DFT results

Co4Ag3 [R-3m], +0.75% uniaxial strain along [11-20]
functional: PBEsol
density of states within about 0.2 eV of the Fermi level: 0.638 states/eV per atom
spin polarisation near the Fermi level: -52.94 %
largest spin moment on one atom: 1.750 μB
energy relative to the unstrained cell: 0.461 meV/atom
uniaxial stress, positive in tension: 1.458 GPa

Au1 Na1 Te1 [P6₃/mmc, no. 194]
functional: PET-MAD-S 1.6 (machine-learned potential)
shear modulus (Hill average): 11.41 GPa
Young's modulus (Hill average): 30.86 GPa
elastic constant C11: 93.37 GPa
elastic constant C12: 62.11 GPa
elastic constant C13: 11.29 GPa
elastic constant C33: 31.20 GPa

Pt2Mo-type VNi₂, strained +4.5% in shear between [010] and [100]
functional: WC
calculated band gap: 0.00 eV

Mn7 Ru1 [Im-3m, no. 229]
functional: r2SCAN
remark: doubtful
bulk modulus: 112 GPa

hexagonal potassium bismuthide [P6₃/mmc, no. 194], P = 2 GPa
functional: LDA
calculated band gap: 0.34 eV

Cu1 Mn4 V5 [P4/mmm, no. 123], in the Ti₅Mn₄Cu lattice
functional: PBEsol
density of states within about 0.2 eV of the Fermi level: 0.671 states/eV per atom

C5H5FBrN [P21/m], at 3 GPa
functional: r2SCAN+D3(BJ)
volume: 10.1 Å³/atom

Ga2 Ni2 Sr1 [Fddd, no. 70]
functional: OFR2
remark: doubtful: it includes the strain energy of another functional's geometry
formation energy: -0.42 eV/atom

Ga1 Nb2 O8 Sc1 [P-1, no. 2]
functional: r2SCAN
remark: doubtful
mean electron effective mass: 1.88 m_e

Au2 C1 N1 Rh2 Sr4 [I4/mmm, no. 139]
functional: PBEsol
formation energy: -0.51 eV/atom

B1 Cu1 S1 Se1 [P-4, no. 81]
functional: HSE06
calculated band gap: 2.61 eV

wurtzite indium arsenide [P6₃mc, no. 186], [0001] axis strained uniaxially by +2%
functional: PET-MAD-S 1.6 (machine-learned potential)
energy relative to the unstrained cell: 3.429 meV/atom
uniaxial stress, positive in tension: 1.936 GPa

Au6 Bi1 In5 [R32, no. 155]
functional: HSE06
volume: 23.0 Å³/atom

Pd6PbSb [P4/mmm]
functional: HSE06
remark: doubtful: it includes the strain energy of another functional's geometry
formation energy: -0.53 eV/atom

N1 Ti1 V2 [P4/nmm, no. 129], in the ZrV₂N lattice
functional: r2SCAN+SOC
calculated band gap: 0.00 eV

Mn1 Ni4 Pt2 [C2/m, no. 12]
functional: r2SCAN
net magnetic moment: 1.10 μB/atom